DFT-PBEsol predicts that intergranular diffusion of Mn along the Σ5 (210)[001] symmetrical tilt boundary in fcc Ir (remark: the same calculation in r2SCAN missed its lab check) has a segregation energy referenced to the solute's lowest-energy site in bulk Ir (negative values favor segregation) of -0.06 eV.